yttrium fluoroselenide (Cmcm, #63) by r2SCAN+D4 -> static dielectric constant 13.7
Ba2TeI2 (R-3m, #166) by r2SCAN+rVV10 -> static dielectric constant 7.1
Ba2O(O2) (P4mm) by r2SCAN -> static dielectric constant 16.7
Cs2LuF5 (Imm2) by r2SCAN -> static dielectric constant 6.8
Ba3Ti3O6(BO3)2 (P31m) by r2SCAN -> static dielectric constant 28.2
barium zirconium titanium oxide (Ba2ZrTiO6) (Fm-3m, #225) by r2SCAN -> static dielectric constant 130.3
Pb3Te2I2 (C2/m, #12) by r2SCAN+rVV10 -> static dielectric constant 46.1
samarium bismuth vanadium oxide (SmBiV2O8) (I-4, #82) by r2SCAN -> static dielectric constant 48.8